{"compound": "B interstitial at the coincidence-lattice interface between C54 TiSi2(001) and Ti-terminated TiN(111)", "system": "most stable site, one solute atom per 1.38 nm², matched at 7:19 surface cells, rotated by 4.2°, TiN strained by -3.1% and -3.6%, with a the shortest axis and c the longest", "method": "DFT (r2SCAN)", "remark": "an idealized interface, with no sites tried inside the TiN; may not be fully relaxed; the host has moments that may be an artifact; the interface was relaxed in a higher electronic state", "r_min(B–Si) measured from the solute [angstrom]": 1.92, "r_min(B–Ti) measured from the solute [angstrom]": 2.26, "Hirshfeld magnetic moment of the B solute [μB]": 0.00, "B solute Voronoi volume [Å3]": 9.9}
{"compound": "B interstitial at the Σ11 (113)/[1-10] symmetric tilt GB in NiSi2 (fluorite structure)", "system": "most stable site, one solute atom per 0.72 nm²", "method": "DFT (r2SCAN)", "r_min(B–Si) measured from the solute [angstrom]": 1.93, "r_min(B–Ni) measured from the solute [angstrom]": 2.10, "QTAIM charge of the B solute [e]": -1.08, "B solute Voronoi volume [Å3]": 10.7}
{"compound": "interstitial B at the Σ3 (112)[1-10] symmetric tilt grain boundary in fluorite CoSi2", "system": "most stable site, one solute atom per 1.04 nm²", "method": "DFT (r2SCAN)", "r_min(B–Si) measured from the solute [angstrom]": 2.04, "r_min(B–Co) measured from the solute [angstrom]": 2.17, "QTAIM charge of the B solute [e]": -1.57, "B solute Voronoi volume [Å3]": 9.1}
{"compound": "interstitial B at the metastable form of the coincidence interface of tetragonal MoSi2(110) with O-terminated α-quartz SiO2(0001)", "system": "most stable site, one solute atom per 1.59 nm², matched at 9:7 surface cells, rotated by 19°, SiO2 strained by 4.4% and 4%", "method": "DFT (r2SCAN)", "remark": "an idealized interface, with no sites tried inside the SiO2; the partner has distorted; the clean interface may be only metastable; the host has moments that may be an artifact", "r_min(B–Si) measured from the solute [angstrom]": 2.02, "r_min(B–Mo) measured from the solute [angstrom]": 2.29, "QTAIM charge of the B solute [e]": -1.75, "B solute Voronoi volume [Å3]": 9.7}
{"compound": "substitutional B on Si sites at the (113) twin boundary of C54-TiSi2", "system": "most stable site, one solute atom per 0.72 nm², with a the shortest axis and c the longest", "method": "DFT (r2SCAN)", "r_min(B–Si) measured from the solute [angstrom]": 2.04, "r_min(B–Ti) measured from the solute [angstrom]": 2.46, "QTAIM charge of the B solute [e]": -1.91, "B solute Voronoi volume [Å3]": 11.4}